First-principles data

Formula, System, Functional, Remark, Calculated widest gap near the Fermi level [eV]
beta-V2BaP4O14, "titanium substituting for vanadium, 1 in 4", HSE06, doubtful, 2.053